Calculated properties

a Ge dangling bond (backed by three Ge) with added F near the interface of GeO2 on Ge(001), 0.8 Å into the Ge from interface 1 / r²SCAN (remark: one site in one model; the site was built around H, so may be tight; a lower structure may be missing; not checked against measurements) / binding energy (positive if bound) relative to a free F atom (charge 0 before and after): 4.43 eV / binding energy (positive if bound) relative to a free F atom (Fermi level at the VBM of Ge): 4.29 eV / binding energy (positive if bound) relative to a free F atom (Fermi level at mid-gap of Ge): 4.16 eV / binding energy (positive if bound) relative to a free F atom (Fermi level at the CBM of Ge): 4.03 eV
bilayer of GaSe-type GaInS2 (S-Ga-In-S from the bottom) on ZrS2 in AbC CbbC stacking, site order bottom to top, uppercase = anion, coherently strained layers / HSE06-D3(BJ) on r²SCAN+rVV10 geometries (remark: not checked against measurements) / electrostatic potential step (vacuum above minus below): -345.7 mV